Calculated properties

According to Boltzmann equation in r²SCAN, tetragonal Zr3GeO8 (space group I-42m, tetragonal) has a share of the lattice thermal conductivity that is tunnelling between modes at 300 K by the Boltzmann equation in r2SCAN of 11.00 %, a ratio of the best direction's lattice thermal conductivity to the worst's at 300 K by the Boltzmann equation in r2SCAN of 1.27, a lattice thermal conductivity in its worst direction at 300 K by the Boltzmann equation in r2SCAN of 3.82 W/(m K), a mean width of the phonons, as a share of their frequency, at 300 K by the Boltzmann equation in r2SCAN of 2.30 % and a mean lattice thermal conductivity at 300 K by the Boltzmann equation in r2SCAN of 4.52 W/(m K). At the Boltzmann equation in r²SCAN+rVV10 level, orthorhombic HgCd2SeS2 (space group Cmc21, orthorhombic) shows a share of the lattice thermal conductivity that is tunnelling between modes at 300 K by the Boltzmann equation in r2SCAN of 10.74 %, a ratio of the best direction's lattice thermal conductivity to the worst's at 300 K by the Boltzmann equation in r2SCAN of 1.35, a lattice thermal conductivity in its worst direction at 300 K by the Boltzmann equation in r2SCAN of 0.85 W/(m K), a mean width of the phonons, as a share of their frequency, at 300 K by the Boltzmann equation in r2SCAN of 3.58 % and a mean lattice thermal conductivity at 300 K by the Boltzmann equation in r2SCAN of 0.98 W/(m K).